When ZrTiSi2 [Pmn2_1, #31] ((010) in-plane biaxial strain of +1%) is calculated with PET-OMat-S (machine-learned potential), the E_strained − E_unstrained is 2.484 meV per atom and the mean in-plane normal stress in the tension-positive convention is 2.501 GPa.
When niobium pentoxide [Pmm2, #25] ((010) in-plane biaxial strain of +0.8%) is calculated with DFT (PBEsol), the E_strained − E_unstrained is 2.106 meV per atom and the mean in-plane normal stress in the tension-positive convention is 3.752 GPa.
When In5Al3N8 [P3m1, #156] ((0001) in-plane biaxial strain of -1.6%) is calculated with PET-OMat-S (machine-learned potential), the E_strained − E_unstrained is 6.340 meV per atom and the mean in-plane normal stress in the tension-positive convention is -4.688 GPa.
When Nb2AsP [Cc, #9] ((001) in-plane biaxial strain of +1.6%) is calculated with MACE-MPA-0 (machine-learned potential), the E_strained − E_unstrained is 9.141 meV per atom and the mean in-plane normal stress in the tension-positive convention is 5.364 GPa.
We ran r2SCAN meta-GGA on Sc2InGaO6 [R3, #146] ((0001) in-plane biaxial strain of +0.5%) and found that its E_strained − E_unstrained is 0.614 meV per atom and its mean in-plane normal stress in the tension-positive convention is 1.914 GPa.
When titanium orthosilicate [C2, #5] (+4.5% strain applied along the [001] axis) is calculated with DFT (PBEsol), the E_strained − E_unstrained is 7.822 meV per atom and the axial stress under uniaxial loading (tensile positive) is 4.098 GPa.
When Pt3Bi2Se2 [I2_13, #199] (-1% strain applied along the [110] axis) is calculated with SevenNet-0 (machine-learned potential), the E_strained − E_unstrained is -2.972 meV per atom and the axial stress under uniaxial loading (tensile positive) is -0.267 GPa.
When SnGe9Si2 [P3m1, #156] ((0001) in-plane biaxial strain of +2.4%, no out-of-plane cell relaxation) is calculated with GFN1-xTB (tight binding), the E_strained − E_unstrained is 13.18 meV per atom and the mean in-plane normal stress in the tension-positive convention is 3.351 GPa.
When HfTi3Si4 [P2_1/m, #11] (-0.75% strain applied along the [100] axis) is calculated with MACE-MPA-0 (machine-learned potential), the E_strained − E_unstrained is 0.699 meV per atom and the axial stress under uniaxial loading (tensile positive) is -1.933 GPa.
When YScSi2O7 [C2, #5] (-1% strain applied along the [100] axis) is calculated with PBE+D3(BJ)-ATM, the E_strained − E_unstrained is 0.834 meV per atom and the axial stress under uniaxial loading (tensile positive) is -2.228 GPa.
When cesium lithium chromate [F-43m, #216] ((111) in-plane biaxial strain of +3%, no out-of-plane cell relaxation) is calculated with DFT (PBE), the E_strained − E_unstrained is 8.192 meV per atom and the mean in-plane normal stress in the tension-positive convention is 2.022 GPa.
We ran PET-MAD-S 1.6 (machine-learned potential) on Ni2AsBi [P-6m2, #187] ((0001) in-plane biaxial strain of +1.5%, no out-of-plane cell relaxation) and found that its E_strained − E_unstrained is 5.652 meV per atom and its mean in-plane normal stress in the tension-positive convention is 3.511 GPa.